According to HSE06 on r²SCAN geometries, an O atom (bonded to 1 In, 1 Ga and 2 Zn; 3.74 Å from the defect) at an O vacancy (charge +2; the missing O was bonded to 2 In and 2 Zn; nearest metals In at 2.4 Å, Zn at 2.4 Å, Zn at 2.5 Å, In at 2.7 Å and Ga at 3.4 Å) in underdense amorphous InGaZnO4 of density 5.24 g/cm³ (remark: such values missed their lab check; a learned potential made the glass) has a quadrupole coupling C_Q of ¹⁷O of 3.27 MHz.